Computed values

r2SCAN+rVV10 predicts that TiMo₃Se₂Te₆ (No. 156) has a volume of 24.9 Å³ per atom.